Computed values

Task: estimate the DFT-r2SCAN result for Ni₃Rh₃Ta₂ (Pmmm).
Answer: CIELAB lightness 83, CIELAB a* -2, CIELAB b* 1 and CIELAB chroma C* 2

Q: What does DFT-r2SCAN give for P₃SSc₄ (Pm3̄m)?
A: The CIELAB lightness is 65, the CIELAB a* is -2, the CIELAB b* is -2 and the CIELAB chroma C* is 3.